First-principles data

compound & symmetry & case & functional & remark & result \\
\hline
Pd7Ag & Fm-3m & - & PET-OMAD-S (machine-learned potential) & - & longitudinal speed of sound in a polycrystal 4.450 km/s; transverse speed of sound in a polycrystal 1.796 km/s; elastic Debye temperature 247.0 K \\
CaScSb$_2$ & I4/mmm & under biaxial strain of +1.2% in the (001) plane & r2SCAN meta-GGA & - & volume 29.1 Å³/atom \\
Cs$_2$CdZnF$_6$ & Fm-3m & - & DFT (PBEsol) & - & Poisson's ratio (Hill average) 0.308; longitudinal speed of sound in a polycrystal 4.423 km/s; transverse speed of sound in a polycrystal 2.331 km/s; elastic Debye temperature 307.0 K \\
BiSbTe$_3$ & R3m & - & DFT (PBEsol) & doubtful: it relaxed to a cell whose proportions differ from the given one's by over 8% & density of states within about 0.2 eV of the Fermi level 0.471 states/eV per atom \\
Ga$_2$Si$_2$S$_5$O & Cm & - & r²SCAN+D3(BJ)-ATM & - & mean electron mass 0.54 m_e \\
VZnGa & P63/mmc & at 1.5 GPa & r2SCAN meta-GGA & - & density of states within about 0.2 eV of the Fermi level 0.561 states/eV per atom; spin polarisation near the Fermi level 9.21 %; largest spin moment on one atom 1.578 μB \\
ScSb$_3$Se$_4$Te$_2$ & Cm & -3% [010] uniaxial strain, lateral dimensions fixed & mTASK & doubtful & mean electron mass 0.47 m_e \\
Mn$_2$C & Pnnm & all spins aligned parallel & HSE06 hybrid DFT & - & density of states within about 0.4 eV of the Fermi level 0.298 states/eV per atom; spin polarisation near the Fermi level -33.36 %; largest spin moment on one atom 2.608 μB \\
Nb$_2$Co$_3$Ag$_2$ & R3m & - & r2SCAN meta-GGA & - & energy of formation 0.36 eV/atom \\
CoIn4Ni8 & C2/m & - & DFT (PBEsol) & - & density 9.595 g/cm³; mean distance to the nearest neighbour 2.559 Å; lattice constant a 8.273 Å; lattice constant b 3.775 Å; lattice constant c 10.97 Å; β of the conventional cell 93.43 ° \\
CS$_2$ & P4$_2$/mnm & P = 2 GPa & mBJ & doubtful & hole mass (harmonic mean over directions) 0.901 m_e \\
Ta$_3$Co$_7$FeAl & P3m1 & - & DFT (PBEsol) & - & net moment 0.22 μB/atom \\
K$_2$CaH$_4$ & I4/mmm & - & DFT-LDA & doubtful & hole mass (harmonic mean over directions) 2.117 m_e \\
ordered Mg$_{0.5}$Cd$_{0.5}$S & P3m1 & under biaxial strain of +1% in the (10-10) plane & DFT (PBEsol) & - & mean electron mass 0.19 m_e \\
SiW$_2$AlC$_2$ & P6$_3$/mmc & - & LAK & - & density of states within about 0.4 eV of the Fermi level 0.390 states/eV per atom \\
RhPt$_2$Cu$_4$Ni & I4/mmm & under biaxial strain of -1% in the (001) plane & PET-OMat-S (machine-learned potential) & - & energy relative to the unstrained cell 1.199 meV/atom; mean in-plane stress, positive in tension -1.504 GPa \\
Ge$_2$BiSbTe$_6$ & Cm & - & DFT-LDA & doubtful: it includes the strain energy of another functional's geometry & energy of formation -0.09 eV/atom \\
BaAl$_2$Ga$_2$O$_7$ & P6$_3$/m & P = 4.5 GPa & HSE06 hybrid DFT & - & calculated smallest direct gap 6.027 eV; hole mass (harmonic mean over directions) 2.123 m_e; shear modulus (Hill average) 82.97 GPa; Young's modulus (Hill average) 215.4 GPa; elastic constant C11 286.5 GPa; elastic constant C12 142.6 GPa \\
ordered W$_{0.75}$Mo$_{0.25}$O$_3$ & I4mm & under biaxial strain of +1% in the (110) plane & r2SCAN meta-GGA & - & calculated band gap 0.67 eV \\
Lu$_2$Hf$_2$O$_7$ & C2/m & - & r2SCAN meta-GGA & - & onset of strong absorption (10 per μm) 6.064 eV; reflectance at 589 nm 9.925 %; refractive index at 589 nm 1.920; extinction coefficient at 589 nm 0.000; refractive index at 193 nm 2.695; extinction coefficient at 193 nm 0.499 \\
C$_8$H$_6$Se$_2$ & P2$_1$/c & P = 3 GPa & r²SCAN+D3(BJ) & without LO-TO splitting & top optical phonon 3266 cm-1 \\
ScPd$_6$Bi & P4/mmm & - & WC & - & density of states within about 0.2 eV of the Fermi level 0.310 states/eV per atom \\
LuHfNi$_2$Ga$_4$ & Amm2 & - & WC & - & density of states within about 0.2 eV of the Fermi level 0.238 states/eV per atom \\
FeRh$_2$In$_3$ & P4/mmm & - & vdW-DF-cx & not the ground state; doubtful: it includes the strain energy of another functional's geometry & energy of formation -0.13 eV/atom \\
IrNi$_{12}$Ga$_3$ & P4/mmm & - & PBEsol+DMFT & - & largest lasting moment of a d shell in the paramagnet 0.172 μB; largest instantaneous moment of a d shell 1.047 μB; mass enhancement of the quasiparticles 1.625 \\
Li$_2$Lu$_2$Pd$_2$SiGe & R3m & - & DFT-LDA & doubtful: it includes the strain energy of another functional's geometry & energy of formation -0.76 eV/atom \\
SiSe & C2/m & - & r²SCAN+rVV10 & - & volume 26.2 Å³/atom \\
Mg$_2$TaPt$_4$Si$_3$ & P-4m2 & - & r2SCAN meta-GGA & - & elastic constant C44 22.56 GPa; Poisson's ratio (Hill average) 0.400; longitudinal speed of sound in a polycrystal 4.435 km/s; transverse speed of sound in a polycrystal 1.809 km/s; elastic Debye temperature 237.7 K \\
Bi$_4$Se$_4$TeS & C2/m & - & MGGAC & - & calculated smallest direct gap 1.001 eV \\
Ta$_3$Ag$_2$ & I4/mmm & - & MACE-MPA-0 (machine-learned potential) & without LO-TO splitting & top optical phonon 133 cm-1 \\
Ga$_2$SSe$_2$ & C2/m & - & r2SCAN meta-GGA & - & energy of formation -0.56 eV/atom \\
NbAuGa & P6$_3$/mmc & - & MS1 & - & energy of formation -0.33 eV/atom \\